We ran DFT-HSE06 on tungsten on the zinc site with added hydrogen near the interface of a-Al2O3 on a-InGaZn4O7 (in the amorphous Al2O3, 0.0 Å away from interface 1) (remark: one site in one model; one charge is only metastable; the glass itself may hold the carrier; the passivant doesn't stay bonded at the defect; includes a wider rearrangement of the stack; its depth differs with its charge; this method missed its lab check) and found that its transition level above valence band of amorphous InGaZn4O7 (+3/+2) is 2.64 eV.

When Si_Hf defect near the interface between amorphous HfO2 and the amorphous InGaZn4O7 beneath it (d = 2.5 Å from interface 1 into a-HfO2, local coordination 7 × O) is calculated with DFT-r2SCAN (remark: one site in one model; a metastable level in HSE06; includes a wider rearrangement of the stack; involves a charge at which the stack's own anions bond to each other; not converged with the cell's size; the same calculation in HSE06 missed its lab check), the transition level above valence band of amorphous InGaZn4O7 (+2/+1) is 0.72 eV.